Formula & Symmetry & Case & Functional & Remark & Result \\
\hline
Ar atom at the Mo/Ta coincidence interface with Mo(110) ∥ bcc Ta(110) & - & area per solute 0.63 nm², surface cell ratio 9:8, relative rotation 19.5°, residual Ta strain 1.1% / 1.1% & DFT-r2SCAN & this method missed its lab check; an idealized interface, with no sites tried inside the Ta; an atom of the conductor has entered the other material & change in ideal work of separation per segregant atom, Rice-Wang thermodynamic model, segregant on the Ta fracture surface (negative if embrittling) -8.28 eV; change in the Griffith work of interfacial separation due to the solute (solute on the Ta fracture surface) -2.10 J m-2 \\
bixbyite In₂O₃ & Ia-3, cubic & Al(In)-Al(In) associate, charge +1, spin 1/2, on the In site with 6 O at a mean 2.18 Å and the In site with 6 O at a mean 2.19 Å, about C1 symmetry, nucleus: O with 1 Al at 2.13 Å, 3 In at 2.17 to 2.22 Å and 1 O at 2.34 Å, 2.34 Å from the atom with the most spin & DFT-HSE06 & - & ¹⁷O principal hyperfine coupling constant (smallest in magnitude) -6.02 MHz; ¹⁷O A-tensor eigenvalue of intermediate magnitude -6.43 MHz; principal component of A(¹⁷O) with the largest absolute value -120 MHz; core spin-polarisation contribution to A_iso(¹⁷O) 32.6 MHz \\
hexagonal VSi₂ & P6₂22, hexagonal & one Br atom captured by the V monovacancy & PBEsol on rescaled r²SCAN geometries & not checked against measurements; the lowest interstitial has a host atom off its site, which may take a high barrier to reach; in the undisturbed crystal it would dissolve less, bind to vacancies much more strongly and perhaps move faster & log₁₀(N_vac/N_host) for a trapped Br fraction of 0.5 at T = 100 °C -57.5; log₁₀(N_vac/N_host) for a trapped Br fraction of 0.5 at T = 400 °C -32.1; log₁₀(N_vac/N_host) for a trapped Br fraction of 0.5 at T = 800 °C -20.3 \\
amorphous In-Ga-Zn oxide (In:Ga:Zn = 2:3:1) & - & O atom (neighbours Ga at 1.90 Å (which has 4 O), Ga at 1.90 Å (4 O), Zn at 2.00 Å (4 O), Zn at 2.15 Å (4 O)), defect-free, quenched sample 8 & r²SCAN ΔSCF & not checked against measurements; a learned potential made the glass & oxygen 1s core-level binding energy minus its mean value in the film without defects 0.85 eV \\
CH₂C(C)CH₂* → CH₂CC* + CH₂* on Al-terminated NiAl(100) & - & - & harmonic transition-state theory on RPBE//rev-vdW-DF2 & - & log10 of the rate constant of the forward reaction in s⁻¹ at 200 °C -5.1; log10 of the rate constant of the forward reaction in s⁻¹ at 300 °C -1.8; log10 of the rate constant of the forward reaction in s⁻¹ at 400 °C 0.6; log10(k_rev/s⁻¹) at 300 °C, per site at unit coverages -1.4 \\
pristine Ti(0001) & - & Hf atom (in Cl2Hf; bonded to 2 Cl, and to 5 Ti of the surface) of reacted HfCl4 (split into Cl2Hf (on Ti) and 2 × Cl (on Ti)), θ = 0.84 nm⁻² & RPBE ΔSCF on r²SCAN+rVV10 geometries & its lab check passed, but had no case like this; its calibration, in a metal, may not carry over; other products may be lower; less sure for a transition metal in a compound & binding energy of the Hf 4f7/2 photoemission line (zero at the Fermi level, calibrated using one measured line) 14.69 eV \\
a shorted capacitor of polar (Pca21) HfO2 (001) between W(110) electrodes & - & 8 cation planes thick, bcc W strained to fit the film, abrupt single-domain model, polarization counted from cubic fluorite, with 1/2 O removed and 1/2 N added for each outermost cation at its top interface, polarized away from the top interface & PBEsol on r²SCAN+rVV10 geometries & the same calculation in HSE06 missed its lab check & φBn at the interface where P points from the electrode into the film 1.52 eV; φBn at the interface where P points from the film into the electrode 2.04 eV; p-type SBH (polarization away from the interface) 2.89 eV; hole injection barrier at the electrode to which the polarization points 2.37 eV \\
intragranular diffusion of Al in bulk Cu & - & - & r²SCAN+rVV10 & the same calculation in r2SCAN missed its lab check & activation enthalpy of diffusion, including any defect formation enthalpy 2.00 eV \\
N-Si2Ga dangling bond near the polar Al₀.₂₅Ga₀.₇₅N/Si₃N₄ interfaces & - & 1.4 Å into the amorphous Si3N4 from interface 1, the metal face, (0001), of Al0.25Ga0.75N against Si3N4, total charge 0, reaction: N-H + H′2 → N-H′ + HH′ & DFT-HSE06 & one path at one site in one model; not checked against measurements & energy barrier from the initial state to the transition state 1.76 eV; reverse energy barrier 1.76 eV; EFS − EIS 0.00 eV \\
monoclinic ZrO₂ & P2₁/c, monoclinic & Au(Zr), charge 0, spin 1/2, about C1 symmetry, nucleus: Zr with 7 O at 2.05 to 2.29 Å, 2.12 Å from the atom with the most spin & r²SCAN on HSE06 geometries & this charge is never the stable one; the isotropic part is numerically unsure by about 3 MHz; the isotropic part lacks core polarization; in a test radical the isotropic part was over 25% off the all-electron value & ⁹¹Zr isotropic hyperfine coupling constant 11.2 MHz \\
cubic ordered AlSb₀.₁₂₅As₀.₈₇₅ & F-43m, cubic & Ta(Al), ordered alloy, 16e, As×4 at 2.48 Å on average & r²SCAN with HSE06 band edges & - & ZPL of the conduction-band-to-defect transition (initial charge state +1) 0.89 eV; reorganization energy for electron capture by the q = +1 defect 0.12 eV; average phonon energy ⟨ħω⟩ for electron trapping at a defect of charge +1 38 meV; lower limit on the Huang–Rhys factor for electron capture by a center of charge +1 3.2; classical nonradiative multiphonon (NMP) barrier for electron capture in charge state +1 1.19 eV; spectral width of the emission at room temperature (e⁻ capture, initial q = +1) 0.20 eV \\
H interstitial near the amorphous Al₂O₃/amorphous SiO₂ interface & - & 4.7 Å inside a-SiO₂ from interface 1, coordinated by 1 O (q = +1) or 1 Si (q = -1) & DFT-HSE06 & one site in one model; includes a wider rearrangement of the stack; not converged with the cell's size; this method missed its lab check; includes rebonding & configuration coordinate displacement ΔQ for the +1/-1 transition 14.8 amu^½ Å \\
cubic ordered Ga₀.₂₅Al₀.₇₅P & P-43m, cubic & Zr(Al), ordered alloy, elemental reference states for all atomic chemical potentials & rev-vdW-DF2 with HSE06 band edges & not checked against measurements & E_form (EF at midgap) 0.98 eV; stable charge state q at midgap EF 1 e \\
ordered Hf₀.₅Zr₀.₅O₂ & Pc, monoclinic & Al(Zr)-F(O) associate, polar orthorhombic phase, Hf and Zr in alternate (001) planes, charge +1, spin 1/2, on the O site with 2 Hf and 1 Zr at a mean 2.11 Å, about C1 symmetry, nucleus: Hf with 7 O at 2.02 to 2.30 Å, 2.3 Å from the atom with the most spin & DFT-HSE06 & a lower, rearranged state exists; the isotropic part lacks core polarization & ¹⁷⁷Hf isotropic hyperfine parameter a_iso -9.34 MHz; ¹⁷⁷Hf dipolar HFC A_dip (A∥ = A_iso + 2A_dip) -0.23 MHz \\
clean (010) face of orthorhombic NiSi (Pnma, shortest axis b) & - & surface Ni atom (bonded to 4 Si, and to C of the adsorbate; 0.3 Å above the adsorbate-free surface's top heavy atom; one of 2 alike) beside intact adsorbed dicobalt hexacarbonyl tert-butylacetylene, θ = 0.44 nm⁻² & PBEsol ΔSCF on r²SCAN+rVV10 geometries & its lab check passed, but had no case like this; the thin slab distorts; the surface is metastable, as it has a lower form; partly dissociated, with a bond stretched by over 18%; its calibration, in a metal, may not carry over; a bond of the surface opens & binding energy of the Ni 2p3/2 photoemission line (zero at the Fermi level, calibrated using one measured line) 853.22 eV \\
the reaction AlH2(dmap)* → AlH2* + dmap* on Al-terminated Ni2Al3(10-11) & - & dmap: 1-dimethylamino-2-propoxide & rev-vdW-DF2 & this method missed its lab check; the surface itself rearranges; the barrier may be too low, as DFT didn't follow the whole path; DFT didn't follow the whole path & activation energy (Ea) relative to the adsorbed reactant state 1.39 eV; energy of the activated complex relative to the reactant in the gas phase -1.16 eV \\
orthorhombic Ni₂Si & Pnma, orthorhombic & Oᵢ & DFT-PBEsol & not checked against measurements & formation energy relative to the most stable O site in the extreme Ni-rich limit, where a native defect has zero formation energy 0.15 eV \\
InSb (110) surface, otherwise clean & - & reaction C2H5* + H* → C2H6(g) (recombinative desorption) at two top atoms that face each other across a trough (In-C2H5 and Sb-H), periodic surface cell, 1.80 nm² & transition-state theory on r²SCAN+rVV10 & this method missed its lab check on barriers & log10(k/s⁻¹) at 300 °C 5.8; log10(k/s⁻¹) at 400 °C 6.8; log10(k/s⁻¹) at 500 °C 7.5 \\
ligand-exchange pathway from ScHBr₂ + SiH₄ to ScH₂Br + SiH₃Br in the gas phase & - & - & collision-limit rate theory on ωB97M-V//ωB97X-D3(BJ) & not checked against measurements; no saddle was found, and the real rate may be far lower & log10 k∞ at 100 °C (upper limit, k∞ in cm³ molecule⁻¹ s⁻¹) -28.3; log10 k∞ at 200 °C (upper limit, k∞ in cm³ molecule⁻¹ s⁻¹) -24.0; log10 k∞ at 300 °C (upper limit, k∞ in cm³ molecule⁻¹ s⁻¹) -21.3; log10 k∞ at 400 °C (upper limit, k∞ in cm³ molecule⁻¹ s⁻¹) -19.3 \\
diamond cubic Si & Fd-3m & interstitial Be, charge +1, spin 1/2, about D3d symmetry, nucleus: Si with 4 Si at 2.35 to 2.36 Å, 5.25 Å from the atom with the most spin, mean of 6 alike & DFT-HSE06 & - & Voronoi atomic spin population ρ 0.005 electrons; atomic s spin population ρs (PAW sphere) 0.001 electrons; spin-up minus spin-down p occupation in the atom's PAW sphere 0.001 electrons \\
SiH2CH3 adsorbed on Si-terminated IrSi(011) (axes b < a < c) precovered with 4.4 PF3 per nm² & - & cell cross-section 1.57 nm^2 & r²SCAN+rVV10//rev-vdW-DF2 & the same calculation in rev-vdW-DF2 missed its lab check on clean surfaces & formation energy referenced to gas-phase CH₄, SiH₄ and H₂ -0.64 eV; shift in adsorption energy vs. the clean surface (positive if weaker) 0.95 eV \\
amorphous In-Zn oxide (In:Zn = 1:3) & - & O atom (bonded to 2 In and 2 Zn; 3.14 Å from the defect) at an O vacancy (charge 0; the missing O was bonded to 4 Zn; nearest metals Zn at 1.6 Å, Zn at 1.8 Å, Zn at 1.9 Å, Zn at 2.1 Å and Zn at 3.5 Å) & DFT-r2SCAN & not checked against measurements; a learned potential made the glass; with the core hole its sign may differ & ΔEB(O 1s, initial state) with respect to the pristine-film O average 0.03 eV; initial-state O 1s core-level binding energy shift relative to the same atom in the defect-free structure 0.24 eV \\
α-cristobalite SiO₂(101) surface with 4.9 single silanol groups per nm² & - & band of the O-H stretch of OH bonded to Si (2 modes per cell) at the reacting site before the step O-SiMe3* + [AlMe2(OiPr)]2 → O-Al2Me3(OiPr)2* + SiMe4 (earlier: SiMe3(NMe2) binds at O-H and loses NMe2 as HNMe2), supercell cross-section 1.6 nm² & rev-vdW-DF2 & not checked against measurements & infrared intensity per cell for polarization perpendicular to the surface 34 km/mol \\
vacancy-compensated Al-doped Hf₀.₅Zr₀.₅O₂ in the antipolar Pbca structure, 12.5% Al on cation sites, 3.12% V_O on O sites & - & in-plane lattice fixed to the polar phase's (001) plane at 0% biaxial strain, most stable orientation of this phase, one Hf₁₄Zr₁₄Al₄O₆₂ special quasirandom structure & r²SCAN+rVV10 & - & average QTAIM atomic charge of Al 2.59 e; average QTAIM atomic charge of Hf 2.72 e; average QTAIM atomic charge of Zr 2.68 e; average QTAIM atomic charge of O -1.39 e \\